Within PET-MAD-S 1.6 (machine-learned potential), Ba2Cu2HfS5 (#12) (remark: without LO-TO splitting) is found to have an ω_max(Γ) of 326 cm-1. CH4N2S (Pmc21) (at 4 GPa) was studied in rVV10, where its V/N equals 8.9 Å³ per atom. Within HSE12s, SrCa3Rh2Ag2N2 (#69) is found to have a Debye temperature (elastic) of 330.5 K. Within TPSS, CaO6Br2 (#15) is found to have a directionally averaged hole effective mass (harmonic mean) of 2.003 m0.